First-principles data

Q: What does r2SCAN meta-GGA give for triclinic Ba2Cu3F12 (#2)?
A: The first-order pressure coefficient of the electronic gap is -7.6 meV/GPa, the theoretical change in band gap per unit volumetric strain is 0.47 eV, the theoretical slope of the minimum direct gap vs. ln(V/V_0) is 0.51 eV, the normalized volume derivative of the magnetic moment, (V/M)(dM/dV) is -0.04 and the hydrostatic bulk modulus is 61.5 GPa.

Q: What does r2SCAN+rVV10 give for tetragonal Sr5Br8Cl2 (#85)?
A: The first-order pressure coefficient of the electronic gap is -70.7 meV/GPa, the theoretical change in band gap per unit volumetric strain is 2.15 eV and the hydrostatic bulk modulus is 30.4 GPa.

Q: What does r2SCAN+rVV10 give for orthorhombic Rb4Nb2OS10 (#29)?
A: The first-order pressure coefficient of the electronic gap is -26.3 meV/GPa, the theoretical change in band gap per unit volumetric strain is 0.54 eV, the theoretical slope of the minimum direct gap vs. ln(V/V_0) is 0.54 eV and the hydrostatic bulk modulus is 20.5 GPa.

Task: estimate the r2SCAN+rVV10 result for monoclinic CsCu2Sc3Te6 (#12).
Answer: first-order pressure coefficient of the electronic gap -96.5 meV/GPa, theoretical change in band gap per unit volumetric strain 3.72 eV, theoretical slope of the minimum direct gap vs. ln(V/V_0) 2.45 eV and hydrostatic bulk modulus 38.6 GPa

Q: What does r2SCAN+rVV10 give for hexagonal Ca3AsP2 (#189)?
A: The first-order pressure coefficient of the electronic gap is -5.4 meV/GPa, the theoretical change in band gap per unit volumetric strain is 0.30 eV, the theoretical slope of the minimum direct gap vs. ln(V/V_0) is 0.62 eV and the hydrostatic bulk modulus is 55.5 GPa.

Q: What does r2SCAN meta-GGA give for Cu4Hf7S16 (R3m)?
A: The first-order pressure coefficient of the electronic gap is -34.4 meV/GPa, the theoretical change in band gap per unit volumetric strain is 2.38 eV, the theoretical slope of the minimum direct gap vs. ln(V/V_0) is 2.38 eV and the hydrostatic bulk modulus is 69.2 GPa.

Task: estimate the r2SCAN meta-GGA result for rhombohedral BaGe7P12 (#148).
Answer: first-order pressure coefficient of the electronic gap 14.7 meV/GPa, theoretical change in band gap per unit volumetric strain -0.73 eV, theoretical slope of the minimum direct gap vs. ln(V/V_0) -0.60 eV and hydrostatic bulk modulus 49.8 GPa

Task: estimate the r2SCAN+U result for rhombohedral MgNiO3 (#148).
Answer: first-order pressure coefficient of the electronic gap 12.1 meV/GPa, theoretical change in band gap per unit volumetric strain -2.25 eV, theoretical slope of the minimum direct gap vs. ln(V/V_0) -2.33 eV and hydrostatic bulk modulus 186 GPa